{"compound": "As5Te7I", "space_group": "P1", "system": "neutral vacant As site (Va_As) (site 4 of 5), 26-atom cell, μi = μi(pure element)", "method": "r²SCAN+D3(BJ)", "defect formation energy [eV]": 1.82}
{"compound": "Na4TcO5", "space_group": "I4", "system": "neutral Na vacancy, 30-atom cell", "method": "r²SCAN", "mean outward shift of the defect site's first shell of neighbours [Å]": 0.128, "largest shift of a host atom [Å]": 0.341}
{"compound": "In4PAs2Sb", "space_group": "I-42m", "method": "SevenNet-l3i5 (machine-learned potential)", "lowest optical phonon at the zone centre (negative if imaginary) [cm⁻¹]": 49.29}
{"compound": "Ni3In(10-10) surface", "space_group": "P63/mmc", "system": "thickness t = 13.7 Å", "method": "GGA-PBEsol", "net moment [μB/atom]": 0.14}
{"compound": "InSiTe3", "space_group": "P-31m", "system": "Lu incorporated on the In sublattice (Lu_In), 1 of 6 replaced", "method": "r²SCAN+D3(BJ)", "substitution energy [eV]": -2.71}
{"compound": "V4AuC3", "space_group": "P63/mmc", "method": "HSE", "elastic constant C33 [GPa]": 414.1, "elastic constant C44 [GPa]": 78.33, "Poisson's ratio (Hill average)": 0.302}
{"compound": "InAl4As3Sb2(100) surface", "space_group": "Imm2", "system": "thickness t = 8.4 Å", "method": "HSE", "surface energy [J/m2]": 0.64}
{"compound": "PdAu", "system": "(100) surface slab, film thickness ca. 9 Å, {0001} surface in the underlying hexagonal setting, Hg substitution at the outermost Au positions", "method": "r²SCAN", "remark": "doubtful: the cells may differ in a second way, such as a distortion that only some of them made, so their differences needn't come from the stated change", "work function [eV]": 4.68}